Ti2Ni2Zn3 (C2/m) / r2SCAN / average Ti-site bond length (12 nearest neighbors) 2.759 angstrom